First-principles data

1. orthorhombic Co1 N1 Ti2 (No. 63): DFT-PBEsol density of states within about 0.4 eV of the Fermi level 0.864 states/eV per atom, highest zone-centre vibration of the computed cell 605.6 cm⁻¹
2. tetragonal Au2 La3 Zn1 (No. 123): DFT-PBEsol density of states within about 0.4 eV of the Fermi level 0.917 states/eV per atom, highest zone-centre vibration of the computed cell 137.4 cm⁻¹
3. trigonal Ga1 Ge2 Ni9 (No. 164): PBEsol+SOC density of states within about 0.4 eV of the Fermi level 0.920 states/eV per atom, largest spin moment on one atom 0.077 μB, largest orbital moment on one atom, in size 0.006 μB
4. orthorhombic Al1 In2 Pd9 (No. 71): DFT-PBEsol density of states within about 0.4 eV of the Fermi level 0.557 states/eV per atom